Simulation summary

## Ge3Si (P3m1), +1.5% biaxial strain in the (0001) plane, other dimensions held
GGA-PBEsol results
energy relative to the unstrained structure: 5.642 meV atom⁻¹
average in-plane stress (tensile positive): 2.635 GPa

## InCu7O4 (C2/m, no. 12), +2.4% equibiaxial strain in (001)
MACE-MPA-0 (machine-learned potential) results
energy relative to the unstrained structure: 2.204 meV atom⁻¹
average in-plane stress (tensile positive): 1.013 GPa

## nichromite (nickel chromite), +4.5% equibiaxial strain in (001)
MACE-MPA-0 (machine-learned potential) results
energy relative to the unstrained structure: 37.83 meV atom⁻¹
average in-plane stress (tensile positive): 12.31 GPa

## TiSnS4 (I-4, no. 82), ε_[001] = +3%, uniaxial
PET-OMAD-S (machine-learned potential) results
energy relative to the unstrained structure: 1.143 meV atom⁻¹
uniaxial stress (tension positive): 0.524 GPa

## Ge2Bi3SbTe8, 2D slab, +1.5% in-plane biaxial strain
GGA-PBEsol results
energy relative to the unstrained structure: 3.121 meV atom⁻¹
average in-plane stress (tensile positive): 1.526 N/m

## CdMnSe2 (R-3m, no. 166), ε_[0001] = -0.75%, uniaxial
MACE-MPA-0 (machine-learned potential) results
energy relative to the unstrained structure: 0.255 meV atom⁻¹
uniaxial stress (tension positive): -0.488 GPa

## ordered W0.25Mo0.75 (P2/m, no. 10), ε_[001] = +1.2%, uniaxial
EAM (force field) results
energy relative to the unstrained structure: 2.443 meV atom⁻¹
uniaxial stress (tension positive): 4.123 GPa

## Ba2LaCu3O7 (La-123) (Pmmm, no. 47), +1.6% equibiaxial strain in (001)
CHGNet 0.3.0 (machine-learned potential) results
energy relative to the unstrained structure: 4.169 meV atom⁻¹
average in-plane stress (tensile positive): 2.917 GPa

## Si2N2O (Cmc21), +3% biaxial strain in the (001) plane, other dimensions held
DFT-LDA results
energy relative to the unstrained structure: 25.55 meV atom⁻¹
average in-plane stress (tensile positive): 11.65 GPa

## Co2PtNi2 (R3m, no. 160), +3.6% (11-20) biaxial strain, out-of-plane dimension fixed
SevenNet-l3i5 (machine-learned potential) results
energy relative to the unstrained structure: 30.37 meV atom⁻¹
average in-plane stress (tensile positive): 11.51 GPa

## Cu2WS4 (copper tungsten sulfide), 2D slab, +1% in-plane biaxial strain
GGA-PBEsol results
energy relative to the unstrained structure: 1.451 meV atom⁻¹
average in-plane stress (tensile positive): 0.640 N/m

## NbP (niobium phosphide) (I41md, no. 109), -2% equibiaxial strain in (110)
GGA-PBEsol results
energy relative to the unstrained structure: 19.32 meV atom⁻¹
average in-plane stress (tensile positive): -10.09 GPa

## LaTiTaO6 (Pna21, no. 33), -0.75% equibiaxial strain in (001)
PET-OMAD-S+D3(BJ) (machine-learned potential) results
energy relative to the unstrained structure: 1.376 meV atom⁻¹
average in-plane stress (tensile positive): -2.356 GPa

## AuInSn2 (P4mm), +1% biaxial strain in the (001) plane
GGA-PBEsol results
remark: doubtful
energy relative to the unstrained structure: 0.995 meV atom⁻¹

## NaCoCl3 (Cmcm, no. 63), -0.8% equibiaxial strain in (001)
MACE-MPA-0 (machine-learned potential) results
energy relative to the unstrained structure: 0.614 meV atom⁻¹
average in-plane stress (tensile positive): -0.602 GPa

## ordered NbWAs1.5P2.5 (Cm, no. 8), ε_[010] = +2%, uniaxial
r2SCAN meta-GGA results
energy relative to the unstrained structure: 4.152 meV atom⁻¹
uniaxial stress (tension positive): 3.793 GPa

## MnZrO3 (R-3, no. 148), ε_[1-100] = -0.8%, uniaxial
rigid-ion Morse (force field) results
energy relative to the unstrained structure: 0.488 meV atom⁻¹
uniaxial stress (tension positive): -1.527 GPa

## wurtzite cuprous chloride (P63mc, no. 186), ε_[11-20] = -2%, uniaxial
SevenNet-l3i5+D3(BJ) (machine-learned potential) results
energy relative to the unstrained structure: 0.495 meV atom⁻¹
uniaxial stress (tension positive): -0.414 GPa

## Cu15Al4 (P4/mmm, no. 123), +4.5% (001) biaxial strain, out-of-plane dimension fixed
PET-OMat-S (machine-learned potential) results
energy relative to the unstrained structure: 36.91 meV atom⁻¹
average in-plane stress (tensile positive): 9.299 GPa

## LaLuCO (R3m, no. 160), ε_[0001] = -3%, uniaxial
SevenNet-0 (machine-learned potential) results
energy relative to the unstrained structure: 5.378 meV atom⁻¹
uniaxial stress (tension positive): -3.216 GPa

## hexagonal close-packed rhenium, +3% equibiaxial strain in (11-20)
PET-OMat-S (machine-learned potential) results
energy relative to the unstrained structure: 46.24 meV atom⁻¹
average in-plane stress (tensile positive): 15.95 GPa

## In3As2Sb (P1), +1.5% biaxial strain in the (010) plane
PET-OMat-S+D3(BJ) (machine-learned potential) results
energy relative to the unstrained structure: 3.763 meV atom⁻¹
average in-plane stress (tensile positive): 1.299 GPa

## ordered SnS0.5Se0.25Te0.25 (Pm, no. 6), -1.5% equibiaxial strain in (001)
rev-vdW-DF2 results
energy relative to the unstrained structure: 3.339 meV atom⁻¹
average in-plane stress (tensile positive): -1.290 GPa

## GaAlN2 (P3m1), -3% biaxial strain in the (0001) plane, other dimensions held
SevenNet-0 (machine-learned potential) results
energy relative to the unstrained structure: 32.06 meV atom⁻¹
average in-plane stress (tensile positive): -16.32 GPa

## Mn2PdZn (P4/mmm, no. 123), +2.4% (001) biaxial strain, out-of-plane dimension fixed
PET-OMat-S (machine-learned potential) results
remark: not the ground state
energy relative to the unstrained structure: 10.91 meV atom⁻¹
average in-plane stress (tensile positive): 4.620 GPa

## cubic cesium lead tribromide, +3% equibiaxial strain in (111)
GGA-PBEsol results
energy relative to the unstrained structure: 4.282 meV atom⁻¹
average in-plane stress (tensile positive): 0.594 GPa

## Sb2Te3 (antimony(III) telluride), 2D slab, -1.5% in-plane biaxial strain
PBE+D3(BJ) results
energy relative to the unstrained structure: 3.962 meV atom⁻¹
average in-plane stress (tensile positive): -1.282 N/m

## ZnTe (zinc telluride) (F-43m, no. 216), +2% (001) biaxial strain, out-of-plane dimension fixed
bond-order (force field) results
energy relative to the unstrained structure: 7.895 meV atom⁻¹
average in-plane stress (tensile positive): 2.150 GPa

## AsI3 (R-3), +1% uniaxial strain along [1-100]
r2SCAN+D3(BJ) results
energy relative to the unstrained structure: 0.233 meV atom⁻¹
uniaxial stress (tension positive): 0.205 GPa

## CdSnO3 (cadmium metastannate) (Cm, no. 8), -1% equibiaxial strain in (100)
GGA-PBE results
energy relative to the unstrained structure: 2.793 meV atom⁻¹
average in-plane stress (tensile positive): -3.204 GPa

## ordered Mg0.4Zn0.6O (R3m, no. 160), -0.8% equibiaxial strain in (0001)
rigid-ion Morse (force field) results
energy relative to the unstrained structure: 1.126 meV atom⁻¹
average in-plane stress (tensile positive): -1.930 GPa

## TiRuIrAl (P4mm, no. 99), +1.2% equibiaxial strain in (110)
GGA-PBEsol results
energy relative to the unstrained structure: 5.286 meV atom⁻¹
average in-plane stress (tensile positive): 5.275 GPa